Calculations on the reaction CoH* + H* → Co* + H₂* on Al/Co-terminated CoAl(110) with rev-vdW-DF2 (remark: this method puts whole depositions too far uphill; the program warned about an electronic state) yield a reaction energy E_rxn, non-interacting separate adsorbates of 1.03 eV.